First-principles data

At the HSE06 ΔSCF on r²SCAN+rVV10 geometries level, a surface N atom (bonded to 2 Si, and to Si of the adsorbate; 0.3 Å below the adsorbate-free surface's top heavy atom) beside reacted SiH3(NMe2) (split into C2H8NSi (on N and Si) and H (on Si)) on bare (0001)-oriented β-Si$_{3}$N$_{4}$ surface (areal coverage of 0.67 per square nanometer) (remark: its lab check passed, but had no case like this; the surface is metastable, as it has a lower form; other products may be lower) shows a N 1s BE (vs. E$_{vac}$ of the adsorbate-free surface, one-point calibration to experiment) of 403.47 eV and a nitrogen 1s core-electron binding energy shift (ΔCEBE) from the same level in the substrate of 0.81 eV.
According to r²SCAN ΔSCF on r²SCAN+rVV10 geometries, an N atom (bonded to 2 C and Si, and to Al of the surface) of intact adsorbed SiH3(NMe2) on bare AlN(10-10) (coverage 1.08 per nm²) (remark: its lab check passed, but had no case like this; at best metastable, as a reacted form is lower) has a N 1s BE (vs. E$_{vac}$ of the adsorbate-free surface, one-point calibration to experiment) of 403.92 eV, a nitrogen 1s core-electron binding energy shift (ΔCEBE) from the same level in the substrate of 2.81 eV, a N 1s initial-state shift vs. the substrate line of 2.44 eV and a final-state relaxation term in BE(N 1s) − BE(substrate N 1s) of 0.37 eV.
At the HSE06 ΔSCF on r²SCAN+rVV10 geometries level, an N atom (in C3H8HfN; bonded to 2 C and Hf) of the adsorbed product of the step O-H* + (O)2Hf(NEtMe)2* → (O)3Hf(NEtMe)* + HNEtMe (earlier: Hf(NEtMe)4 binds at O-H and loses NEtMe as HNEtMe, then the grafted group loses NEtMe as HNEtMe to another O-H) on hydroxylated m-HfO$_{2}$(001) at a bridging OH coverage of 7.6 nm⁻² (areal coverage of 0.95 per square nanometer) (remark: its lab check passed, but had no case like this; the product may have lower forms) shows a N 1s BE (vs. E$_{vac}$ of the adsorbate-free surface, one-point calibration to experiment) of 402.81 eV.
According to HSE06 ΔSCF on r²SCAN+rVV10 geometries, an N atom (in a molecule with no bond to the surface; bonded to 2 H and C; accepting an H bond from O) of intact adsorbed ethylenediamine on α-cristobalite SiO2(101) with 4.9 single silanols per nm² (coverage 0.61 per nm²) (remark: its lab check passed, but had no case like this) has a N 1s BE (vs. E$_{vac}$ of the adsorbate-free surface, one-point calibration to experiment) of 405.88 eV.
According to PBEsol ΔSCF on r²SCAN+rVV10 geometries, an N atom (in C10H31N5Ta; bonded to 2 C and Ta; one of 4 alike) of reacted Ta(NMe2)5 (turned into C10H31N5Ta (with H from the slab, on O)) on hydroxylated anatase TiO$_{2}$(001) surface (4.7 terminal OH/nm²) (areal coverage of 0.78 per square nanometer) (remark: its lab check passed, but had no case like this; the real surface's full reconstruction is left out; other products may be lower) has a N 1s BE (vs. E$_{vac}$ of the adsorbate-free surface, one-point calibration to experiment) of 403.04 eV.